HSE06-D3(BJ)//r2SCAN+rVV10 gives the etch step (*O)3SiF + HF(g) + HF(g) → (*O)2SiF2 + *OH + HF(g) (HF breaking the Si-O back bond, with a second HF as the proton's relay) on α-cristobalite SiO2(101) with 4.9 single silanols per nm² (1.63 nm² cell) (remark: r2SCAN+rVV10 missed its lab check on barriers) an E(TS) − E(adsorbed state) of 1.59 eV, a transition state energy with respect to the separated reactants of 0.37 eV and an activation energy of the reverse reaction, measured from the adsorbed products of 0.50 eV.